DFT results

Crystal & Symmetry & Case & Theory & Remark & Result \\
\hline
triclinic LiHAlPO5 & P-1 & Sn replacing P, substituted fraction x = 1/4 & HSE06 & - & unit-cell parameter a 5.059 Å; b 5.465 Å; c lattice constant 7.234 Å; average of the 4 shortest interatomic distances from the doping site 1.977 Å; relative change in volume per atom 6.068 % \\
Al$_3$Ru$_2$ & I4/mmm, tetragonal & (1 0 1) slab, 6.0 Å thick film & mTASK & - & calculated bandgap 0.00 eV \\
D019 GaFe$_3$ & - & - & PBEsol+DMFT & - & largest long-lived d-shell local moment in the paramagnetic state 1.470 μB; largest instantaneous d-shell magnetic moment 2.184 μB; quasiparticle mass renormalization 3.833 \\
TaO$_2$ (tantalum dioxide) & P2$_1$/c, monoclinic & - & r2SCAN+D3(BJ)-ATM & - & formation energy -2.87 eV/atom \\
Rh$_3$Li$_2$NaS$_6$ & R-3, rhombohedral & - & rev-vdW-DF2 & - & bulk modulus 74 GPa \\
Ca$_2$NCl (calcium nitride chloride) & P6$_3$/mmc, hexagonal & neutral missing chlorine atom, 32-atom supercell, referenced to the pure elements & LDA & doubtful: it includes the strain energy of another functional's geometry & defect formation enthalpy ΔH$_f$ 5.17 eV \\
Al$_3$Zn$_5$La$_2$ & C222, orthorhombic & aluminum-site gallium (5-fold site), substituted fraction x = 1/9 & r2SCAN+SOC & - & N(E) within ~0.4 eV of E$_F$ 0.397 states/eV per atom \\
Mg9Zr3Zn2Cu22 & P31m & middle pair & r2SCAN & - & N(E) within ~0.4 eV of E$_F$ 0.388 states/eV per atom; pair interaction energy (negative = attractive) 0.043 eV \\
WIr2Al8 & Immm & (001) surface, 5.5 Å film & PBEsol & - & N(E) within ~0.2 eV of E$_F$ 0.634 states/eV per atom \\
SrFeGa4 & Pmma & Al substituting for Ga (4-fold site), 1 in 16 & r2SCAN & doubtful: a label or description may not fit the structure that was computed & average of the 2 shortest interatomic distances from the doping site 2.340 Å \\
HgSnCs$_2$Br$_6$ & Fm-3m, cubic & tin-site antimony, substituted fraction x = 1/4 & LDA & doubtful: it includes the strain energy of another functional's geometry & ΔE$_{sub}$ 0.62 eV \\
RuW$_4$V$_5$ & P4/mmm, tetragonal & (1 1 0) slab, 8.6 Å thick film & r2SCAN & - & surface formation energy 3.14 J/m^2 \\